First-principles data

When trigonal CuMn2O6 (space group P-31m) is calculated with r²SCAN, the enthalpy of formation is -1.40 eV atom⁻¹. When tetragonal Ga3AlP4 (space group I-42m) is calculated with r²SCAN, the enthalpy of formation is -0.59 eV atom⁻¹. When trigonal LiMgAlF6 (space group P321) is calculated with r2SCAN+rVV10, the enthalpy of formation is -3.78 eV atom⁻¹. We ran r²SCAN on orthorhombic Ti4Mn3Rh (space group Pmmm) and found that its enthalpy of formation is -0.34 eV atom⁻¹. We ran r2SCAN+U on Ag2NiMnO4 (space group P2/m) and found that its enthalpy of formation is -1.16 eV atom⁻¹. When monoclinic BeSnAsP (space group Cc) is calculated with HSE06, the enthalpy of formation is -0.27 eV atom⁻¹. We ran r²SCAN on YPt2Al (space group Fm-3m) and found that its enthalpy of formation is -1.04 eV atom⁻¹. We ran HSE06 on Ba3In2P4 (space group C2/c) and found that its enthalpy of formation is -0.95 eV atom⁻¹. We ran r²SCAN on PbRhTe (space group P21/c) and found that its enthalpy of formation is -0.40 eV atom⁻¹. When orthorhombic KAlSb4 (space group Pnma) is calculated with HSE06, the enthalpy of formation is -0.30 eV atom⁻¹. When tetragonal Y2Bi (space group P4/nmm) is calculated with r2SCAN+rVV10, the enthalpy of formation is -0.79 eV atom⁻¹. We ran r2SCAN+rVV10 on orthorhombic Cd3Te2Se (space group Imm2) and found that its enthalpy of formation is -0.58 eV atom⁻¹. When zinc-blende ZnS is calculated with HSE06, the enthalpy of formation is -0.97 eV atom⁻¹. Experimentally, ZnS (F-43m) has a formation enthalpy of -206 kJ/mol (sphalerite, 298 K). When LaNi4Pt (space group Cmmm) is calculated with r²SCAN, the enthalpy of formation is -0.45 eV atom⁻¹. We ran r²SCAN on tetragonal Y2NpS3 (space group I4/mmm) and found that its enthalpy of formation is -2.20 eV atom⁻¹. We ran r2SCAN+rVV10 on monoclinic (C4H3O2N2F)(C2H3OF3) (space group P21) and found that its enthalpy of formation is -0.83 eV atom⁻¹. We ran r²SCAN on SrZn2Ge2 (space group I4/mmm) and found that its enthalpy of formation is -0.42 eV atom⁻¹. When spinel ZnFe2O4 is calculated with r²SCAN, the enthalpy of formation is -1.65 eV atom⁻¹. In the lab, it shows a formation enthalpy of -1171.9 kJ/mol, or -1.7352 eV/atom (franklinite, 298 K). We ran r2SCAN+rVV10 on tetragonal Ra2ZrS4 (space group I4/mmm) and found that its enthalpy of formation is -2.21 eV atom⁻¹. We ran r²SCAN on monoclinic TlMn2S4 (space group P2/m) and found that its enthalpy of formation is -0.75 eV atom⁻¹. When trigonal HfZr3C2 (space group P-3m1) is calculated with r²SCAN, the enthalpy of formation is -0.70 eV atom⁻¹. We ran r²SCAN on rhombohedral La2Cu15Al2 (space group R-3m) and found that its enthalpy of formation is -0.14 eV atom⁻¹. We ran r²SCAN on rhombohedral Mn3WO6 (space group R-3) and found that its enthalpy of formation is -2.12 eV atom⁻¹. We ran r²SCAN on hexagonal Sc10In3Te3 (space group P-62m) and found that its enthalpy of formation is -0.74 eV atom⁻¹. We ran r²SCAN on K2CuNbSe4 (space group Fddd) and found that its enthalpy of formation is -1.11 eV atom⁻¹. When LaMnN2 (space group Pmmn) is calculated with r²SCAN, the enthalpy of formation is -1.15 eV atom⁻¹. When BaMg2Ga2N4 (space group Cm) is calculated with HSE06, the enthalpy of formation is -0.66 eV atom⁻¹. When RhPb2 (space group I4/mcm) is calculated with r²SCAN, the enthalpy of formation is -0.11 eV atom⁻¹. When CuSbAs2 (space group Pmn21) is calculated with r²SCAN, the enthalpy of formation is 0.00 eV atom⁻¹. When xenotime YPO4 is calculated with HSE06, the enthalpy of formation is -3.19 eV atom⁻¹. When CaSn2P2 (space group P63/mmc) is calculated with r2SCAN+rVV10, the enthalpy of formation is -0.56 eV atom⁻¹. When AlV3O9 (space group C2/c) is calculated with r2SCAN+rVV10, the enthalpy of formation is -2.66 eV atom⁻¹.